Simulation summary

bare bixbyite In2O3(111), recoil ejection of O from the surface, momentum imparted along the outward normal to O lying 1.36 Å below the uppermost atom and held to the surface by 4 O-In bonds, 1.78 nm² surface cell at 0 K; r2SCAN molecular dynamics (remark: not checked against measurements); estimated kinetic energy remaining in the outward motion of O once free of the surface, given a recoil of 7.58 eV: 0.26 eV; estimated kinetic energy remaining in the outward motion of O once free of the surface, given a recoil of 9.35 eV: 2.27 eV